Calculated properties

We ran r2SCAN on Al8Fe2Ce (space group #55) and found that its density is 4.33 g/cm3, its decomposition energy (negative if stable) is -22 meV atom⁻¹, its crystal binding energy relative to isolated atoms is 4.17 eV/atom and its total density of states (TDOS) at EF is 0.31 per eV per atom.
When the (111) surface of Ti2MnBe (space group Fm-3m) (no spin) is calculated with r2SCAN, the surface energy is 2.53 J/m^2.
We ran Boltzmann equation in r2SCAN, with Ag's mass set to 197 on GdAgTe2 (space group P-421m) (temperature: 300, grain: 20, mass of: Ag, mass: 197.0) (remark: without scattering by spins) and found that its b-axis lattice thermal conductivity at 300 K (BTE, r2SCAN) with the atomic mass of one element changed is 0.78 W m-1 K-1, its lattice thermal conductivity along the c axis at 300 K (BTE, r2SCAN, one element's mass modified) is 0.72 W m-1 K-1 and its direction-averaged κL (20 nm grains, 300 K, r²SCAN phonon BTE, one element's mass changed) is 0.46 W m-1 K-1.
We ran Monte Carlo on r2SCAN's valleys on MgCuCsS2 (space group #119) (bands: r2scan, direction: fastest, kelvin: 300, field: 100, length: 50) and found that its electron vd,max is 1.07 10⁷ cm/s, its field strength at which the electron drift velocity rises to 90% of its maximum is 100 kV/cm, its field Ep at the maximum of the electron velocity-field characteristic is 150 kV/cm, its relative decrease in electron velocity between the peak-velocity field and twice that field is 24 %, its electron vd (100 kV/cm) is 0.94 10⁷ cm/s and its average energy per electron in an electric field of 100 kV/cm is 0.130 eV.
We ran r2SCAN+U on NiMg3O4 (space group #139) (temperature: 300, grain: 20) and found that its r2SCAN+U BTE 4ph share of heat-carrying phonon scattering at T = 300 K is 5.7 % and its thermal-conductivity-weighted median phonon mean free path Λ50 at 300 K (Boltzmann transport, r2SCAN with Hubbard U) is 213.9 nm.
We ran HSE06 on Sr2Ge3O8 (space group #12) and found that its V/N is 12.6 Å³/atom.
We ran r2SCAN+D4 on Sb4Te2S (space group #166) and found that its ΔHf is -0.12 eV/atom.
We ran r2SCAN+rVV10 on the (001) surface of SnRh2 (space group #62) and found that its surface energy is 1.99 J/m^2.